Within HSE06+D3, C4H9NSe3 (P212121) is found to have a calculated smallest direct gap of 1.839 eV and a hole mass (harmonic mean over directions) of 1.195 m_e. HfCa$_{6}$S$_{8}$ (Fm$\bar{3}$m, #225) (under uniaxial strain of +3% in the [111] direction) was studied in SOGGA11-X, where its calculated smallest direct gap equals 5.065 eV.